DFT results

rVV10 run on NbSiC2 (P63mc), at 12 GPa finished: N(E_F) = 0.452 states/eV per atom
MACE-MPA-0 (machine-learned potential) run on trigonal Cu3 Ga1 In2 O6 (No. 164) finished: elastic tensor component C44 = 23.13 GPa, Poisson's ratio (Hill) = 0.354, polycrystalline P-wave velocity = 5.388 km/s, transverse acoustic velocity v_T in polycrystalline form = 2.560 km/s, elastic Debye temperature θ_D = 360.9 K
SevenNet-l3i5 (machine-learned potential) run on cubic ordered Ta0.75Nb0.25C (No. 221), +2.4% biaxial strain parallel to (001), zero out-of-plane strain finished: strain-induced change in total energy = 30.30 meV per atom, average in-plane stress (tensile positive) = 16.98 GPa
r2SCAN+rVV10 run on tetragonal Br4 Sn1 Sr1 (No. 129), at 3 gigapascals finished: m_e* = 0.49 mₑ